Computed values

According to rev-vdW-DF2, the reaction Ru(EtCp)(dmpd)* → Ru(CH3C(CH)CHC(CH2)CH3)(EtCp)* + H* on Ru(0001) (dmpd: 2,4-dimethylpentadienyl) (remark: this method missed its lab check; an adsorbed state has a lower form, perhaps behind a barrier) has an intrinsic activation energy of the surface step, from the adsorbed reactant of 0.38 eV.